First-principles data

monoclinic ZrO2, C_i, net magnetization 0 μB (q = +4), 1 μB (q = +3), metastable geometry for q = +4 by DD-r²SCAN (remark: one charge is never the lowest (negative U); the host also self-traps holes; such barriers missed their lab check, and real ones can be far lower) => ΔEb for hole capture, q = +3 (classical, from potential energy curves along the configuration coordinate) 0.10 eV, Marcus hole-capture barrier, q = +3 0.11 eV